Simulation summary

[GFN1-xTB (tight binding)] SnSi5C6 (space group Pm): bulk modulus K = 197 GPa
[PBEsol] ScLaBiFeO6 (space group R3) (remark: not the ground state): bulk modulus K = 120 GPa
[MACE-MPA-0 (machine-learned potential)] MnFeNi2 (space group I-4m2) (remark: not the ground state): bulk modulus K = 159 GPa
[PET-OMat-S (machine-learned potential)] Ga2AlP2Sb (space group P3m1): bulk modulus K = 62 GPa
[r²SCAN+D3(BJ)] Te (space group C2): bulk modulus K = 22 GPa; vs experimental value: Te (hexagonal, P3121): bulk modulus 23.02 GPa
[GFN1-xTB (tight binding)] TaW2MoS8 (space group P1): bulk modulus K = 59 GPa
[PBEsol] HfGeZrTiO8 (space group I-4): bulk modulus K = 222 GPa
[PET-MAD-S 1.6+D3(BJ) (machine-learned potential)] In3Se2S (space group Cm): bulk modulus K = 31 GPa